First-principles data

Compound & Space group & System & Method & z − z(unrelaxed step edge) [Å] & Lateral offset from the unrelaxed step edge toward the lower terrace [Å] & Shortest Ru-Cu interatomic distance [Å] \\
\hline
Cu & Fm-3m & solute Ru on the (111) surface, unreconstructed, with the B step (close-packed, with a triangular microfacet), on the vicinal (332) surface with terraces 11.7 Å wide, one Ru per 7.6 Å of step, with Ru attached to the step as an adatom & DFT (PBEsol) & -0.17 & 2.05 & 2.41 \\